Calculated properties

HISS predicts that a (100)-oriented tetragonal Sr2CoPtO6 surface (#87) (7.9 Å thin film) has a net magnetic moment μ of 0.37 μB per atom.
r2SCAN meta-GGA predicts that a (100)-oriented tetragonal BaFeSi3 surface (#107) (8.5 Å thin film) has a net magnetic moment μ of 0.41 μB per atom.
HSE06 hybrid DFT predicts that monoclinic GdCuS2 (#14) has a net magnetic moment μ of 1.75 μB per atom.
r2SCAN meta-GGA predicts that tetragonal VCo4Ga3 (#139) has a net magnetic moment μ of 0.31 μB per atom.
r2SCAN meta-GGA predicts that the (100) surface of Mn2FeCo (I-4m2) (5.2 Å film) has a net magnetic moment μ of 2.99 μB per atom.
DFT (PBEsol) gives Fe2SnPb3 (Fmm2) a net magnetic moment μ of 0.73 μB per atom.
DFT (PBEsol) gives the (0001) surface of MnPt3 (P63/mmc) (4.5 Å film) a net magnetic moment μ of 1.07 μB per atom.
r²SCAN+D3(BJ)-ATM predicts that a (111)-oriented cubic Rb2OsF6 surface (#225) (14.9 Å thin film) has a net magnetic moment μ of 0.22 μB per atom.
DFT (PBEsol) gives a (110)-oriented tetragonal CoAgCu4 surface (#99) (3.7 Å thin film) a net magnetic moment μ of 0.33 μB per atom.
HSE06 hybrid DFT gives trigonal UCu2P2 (#164) a net magnetic moment μ of 0.40 μB per atom.
PBEsol+SOC predicts that a (0001)-oriented hexagonal CrRh3 surface (#194) (8.4 Å thin film) (remark: doubtful) has a net magnetic moment μ of 0.39 μB per atom.
r2SCAN meta-GGA predicts that cubic Cr4CuTe8 (#216) has a net magnetic moment μ of 0.83 μB per atom.
HSE06 hybrid DFT predicts that a (111) film of TaRh3 (about 11 Å thick, with Co for the outermost Rh) has a net magnetic moment μ of 0.43 μB per atom.
r2SCAN meta-GGA gives a (10-10)-oriented hexagonal CrNi5 surface (#189) (7.4 Å thin film) a net magnetic moment μ of 1.12 μB per atom.
HSE06 hybrid DFT gives tetragonal EuCuGa3 (#107) (remark: not the ground state) a net magnetic moment μ of 1.41 μB per atom.
r2SCAN meta-GGA predicts that monoclinic Fe2Co3Ni4 (#12) has a net magnetic moment μ of 1.55 μB per atom.
HISS predicts that a (001)-oriented monoclinic Ti2Fe3Pt4 surface (#12) (23.0 Å thin film) has a net magnetic moment μ of 1.10 μB per atom.
DFT (PBEsol) predicts that tetragonal Pt4PdNi5 (#123) has a net magnetic moment μ of 0.52 μB per atom.
DFT (PBEsol) predicts that triclinic FeAu2Ag6 (#2) has a net magnetic moment μ of 0.34 μB per atom.
DFT-LDA gives a (001) film of CoPt (film thickness ~7 Å) a net magnetic moment μ of 1.01 μB per atom.
OFR2 predicts that Ba2YOsO6 (Fm-3m) (remark: not the ground state) has a net magnetic moment μ of 0.30 μB per atom.
r2SCAN meta-GGA gives cubic Ca6VSO7 (#216) a net magnetic moment μ of 0.07 μB per atom.
N12 predicts that 1T-Li2NiO2 has a net magnetic moment μ of 0.40 μB per atom.
HSE03 gives PbCl2-type EuCl2 a net magnetic moment μ of 2.33 μB per atom.